Calculated properties

ordered In0.25Al0.75P0.75As0.25 [Pmm2, #25], at 4.5 gigapascals / MN15 / calculated lowest direct bandgap 3.359 eV
CsCdZn3As3 [Pmm2, #25] / r²SCAN0 / calculated lowest direct bandgap 1.687 eV
ScIn2GaN4 [C2/m], +3% biaxial strain in the (010) plane / HSE06 / calculated lowest direct bandgap 1.839 eV
SrTiF6 [Fm-3m, #225], in the unit cell of SrGeF6 / HSE06 / calculated lowest direct bandgap 7.299 eV
InAl2P3 [Imm2, #44] / r²SCAN+rVV10 / calculated lowest direct bandgap 1.910 eV
Ba2NF [R-3m, #166], +1.6% (0001) biaxial strain / HSE06 / calculated lowest direct bandgap 1.838 eV
Cd2Sn2As2BiSb [C2, #5], +1.2% strain applied along the [100] axis / PBE0 / calculated lowest direct bandgap 0.565 eV / strain energy 0.768 meV atom⁻¹ / uniaxial normal stress (compression negative) 0.612 GPa
CdIn2SiN4 [I-42m, #121], at 15 gigapascals / GW (G₀W₀@HSE06) / calculated lowest direct bandgap 2.698 eV
ordered Mg0.5Zn0.5Se [Pmma, #51] / evGW0@r²SCAN / calculated lowest direct bandgap 3.173 eV
double perovskite LiLa2NbO6, +3% [001]/[010] shear strain / HSE06 / calculated lowest direct bandgap 5.196 eV / strain energy 2.453 meV atom⁻¹ / shear stress τ 2.032 GPa
GeSi7 [Cm], -2.4% biaxial strain in the (001) plane / LC-ωPBE / calculated lowest direct bandgap 5.875 eV / strain energy 16.85 meV atom⁻¹ / ⟨σ∥⟩ (tension positive) -5.811 GPa
YAl3N4 [R3m, #160] / PBE0-1/3 / calculated lowest direct bandgap 5.313 eV